Formula, System, Method, Remark, Initial-state Ga 1s binding-energy shift (relative to its element's mean in the defect-free film) [eV], Initial-state Ga 1s binding-energy shift (relative to the same atom without the defect) [eV]
amorphous InGaZnO4 of low density (4.75 g/cm³), "Ga atom (bonded to 5 O; 3.39 Å from the defect) at interstitial H (charge -1; as H on metal; nearest metals Ga at 1.7 Å, In at 2.0 Å, In at 2.4 Å, In at 3.2 Å and Ga at 3.4 Å)", DFT-r2SCAN, "not checked against measurements; a learned potential made the glass; usually not the lowest form at this charge; without the cell's charged background, about 0.2 eV higher per unit of positive charge; with the core hole its sign may differ", 0.17, -0.14